DFT results

| compound | symmetry | system | method | result |
|---|---|---|---|---|
| Ag2CuF6 | P21/c | - | r²SCAN | phonon free energy at 50 K 42 meV atom⁻¹; phonon free energy at 100 K 39 meV atom⁻¹; phonon free energy at 200 K 23 meV atom⁻¹; phonon free energy at 298 K -2 meV atom⁻¹; phonon free energy at 600 K -120 meV atom⁻¹; phonon free energy at 1000 K -335 meV atom⁻¹ |
| tetragonal Nb2Co2InSb | #122 | - | HSE06 + SOC | thermopower of the undoped material at 600 K assuming DOS-proportional scattering 620 uV/K; thermopower of the undoped material at 900 K assuming DOS-proportional scattering 385 uV/K |
| half-Heusler LiInSn | #216 | - | HSE06 + SOC | undoped Seebeck coefficient at room temperature -39 uV/K; undoped Seebeck coefficient at 600 K -48 uV/K; undoped Seebeck coefficient at 900 K -48 uV/K |
| orthorhombic Ba3NbP3O | #62 | at 600 K | r²SCAN+rVV10 | phonon frequency at 50% of cumulative κ_lat (grain size 100 nm) 37 cm⁻¹; phonon frequency at 90% of cumulative κ_lat (grain size 100 nm) 91 cm⁻¹ |